DFT results

Cu(iPr-amd) adsorbed on Al-terminated θ-CuAl2(001) precovered with 21.9 Cu per nm², 1.83 nm² cell, iPr-amd: N,N'-diisopropylacetamidinate
functional: optB88-vdW//rev-vdW-DF2
remark: the same calculation in rev-vdW-DF2 missed its lab check on clean surfaces; the surface itself rearranges; the layer rearranges into a lower form than its reference; the layer is metastable
adsorption energy (negative if bound): -4.53 eV
change in adsorption energy from the clean surface (positive if weaker): -0.10 eV

a shorted capacitor of polar (Pca21) Hf0.5Zr0.5O2 (001) between Si-ended CoSi2(001) electrodes, 8 cation planes thick, ordered alloy, fluorite-type CoSi2 strained to fit the film, abrupt single-domain model, polarization counted from cubic fluorite, with 1 O removed for each outermost cation at its top interface, polarized toward the top interface, at the interface that the polarization points toward
functional: r2SCAN+rVV10
remark: not checked against measurements; the electrode is strained by up to 5.1%; the film reconstructed here
areal density of contacts from the film's Zr to the electrode's Si: 15.1 per nm²
shortest length of contacts from the film's Zr to the electrode's Si: 2.78 Å
mean length of contacts from the film's Zr to the electrode's Si: 2.81 Å
areal density of contacts from the film's Hf to the electrode's Si: 15.1 per nm²
shortest length of contacts from the film's Hf to the electrode's Si: 2.80 Å
mean length of contacts from the film's Hf to the electrode's Si: 2.84 Å

P42/nmc tetragonal HfO$_2$:(Al,F), Al on 12.5% of cation sites, F on 6.25% of anion sites, stress-free, Hf$_{28}$Al$_4$O$_{60}$F$_4$ SQS supercell, one configuration
functional: HSE06
remark: not checked against measurements; the tetragonal cell is distorted, and is tetragonal only on average; the cell is held, and may deform if free
mean optical permittivity: 4.16

gas-phase reaction AlH2(NHMe) → AlH2 + NHMe
functional: a collision-limit estimate on PBE0-D3(BJ)
remark: not checked against measurements
log10 of an upper bound on the high-pressure rate constant in s⁻¹ (200 °C): -25.9
log10 of an upper bound on the high-pressure rate constant in s⁻¹ (300 °C): -18.2
log10 of an upper bound on the high-pressure rate constant in s⁻¹ (400 °C): -12.8

OH adsorbed on 4H-SiC(0001), with one OH on each top Si atom, coverage 1.02 per nm², reacted: OH2 (with H from the surface, unbound)
functional: rev-vdW-DF2//r2SCAN+rVV10
remark: not checked against measurements; an idealized termination; other products may be lower
reactive adsorption energy from the gas (negative if exothermic): -1.04 eV

amorphous Al2O3 between TaN(001) electrodes with 4.8 more O per nm², Al atom (bonded to 4 O at 1.85 to 1.99 Å; 1.6 Å from the defect's centre; 3.1 Å into the amorphous Al2O3 from the electrode's outer plane) at an O vacancy (2.0 Å into the amorphous Al2O3 from the electrode's outer plane) in a stack
functional: PBEsol ΔSCF on r2SCAN geometries
remark: atoms' shifts narrowly missed their lab check; one small model of the interface; the stack has a lower, rebuilt form; a lower structure may be missing; the oxide's binding energies are probably too high
core-level Al 2p binding energy (from the Fermi level, calibrated to one measured line): 74.10 eV

bond-breaking step that turns adsorbed AlFI into adsorbed AlF plus iodine adatom on Al/Ni-terminated NiAl(110)
functional: r2SCAN+rVV10//rev-vdW-DF2
remark: this method puts whole depositions too far uphill
reaction energy (each species adsorbed separately): -0.13 eV

non-crystalline In–Ga–Zn oxide with [In]:[Ga]:[Zn] = 1:4:1, O atom (bonded to 2 In, 1 Ga and 1 Zn; 3.56 Å from the defect) at an O vacancy (charge 0; the missing O was bonded to 1 In and 2 Ga; nearest metals Ga at 1.3 Å, Ga at 1.6 Å, In at 2.2 Å, In at 3.4 Å and Ga at 3.4 Å)
functional: HSE06 on r2SCAN geometries
remark: such values missed their lab check; a learned potential made the glass
quadrupole coupling C_Q of ¹⁷O: -3.31 MHz

adsorbate-free m-HfO$_2$($\bar{1}$11), ligand transfer O* + SOCl2 → O-SOCl* + Cl*, which hands Cl to a top Hf atom (originally bonded to 6 O), 1.31 nm² surface cell
functional: rev-vdW-DF2//r2SCAN+rVV10
remark: not checked against measurements; a higher saddle may lie on the way; the ligand ends on another atom; the saddle covers only a later part of the step; the saddle covers only part of the step
reverse barrier: 1.72 eV

single Ni atom on unsupported 1H-phase MoTe$_2$ monolayer with one substitutional O at an upper-face Te site, landing site when arriving from above, periodic 63-atom sheet
functional: HSE06+rVV10 on r2SCAN+rVV10 geometries
highest filled level relative to the vacuum (on the atom's side): -5.31 eV
lowest empty level relative to the vacuum (on the atom's side): -3.93 eV

the second transition state in the aqueous cleavage of the Zr-O bond of Zr(OH)2F-OZr(OH)3 (a cluster model of ZrO2) by H2O2 (keeping its O-O bond), 3 further explicit waters, etchant at 1 mol/L, a path on which the metal first binds the new group; at this point: H transfer
functional: B3LYP-D4/C-PCM
Zr-O distance (bond to the leaving group): 2.147 Å
magnitude of the imaginary frequency: 238 cm-1

vanadium(III) nitride in P$\bar{6}$m2, No. 187, H at a vacancy trap on the N sublattice, 6 V and 8 N around the hydrogen atom
functional: r2SCAN
shortest H-V distance: 2.10 Å
shortest H-N distance: 2.62 Å
distance of H from the nearest ideal N site (a vacated one): 0.00 Å